Computed values

Formula	Case	Functional	Remark	Core-level C 1s binding-energy shift (relative to C bonded to 2 H and 2 C in gaseous Y(EtCp)3) [eV]
α-cristobalite SiO2(101) with 4.9 single silanols per nm²	C atom (bonded to 2 H and 2 C; one of 3 alike) of intact adsorbed Y(EtCp)3, coverage 0.61 per nm²	PBEsol ΔSCF on r²SCAN+rVV10 geometries	not checked against measurements	-0.48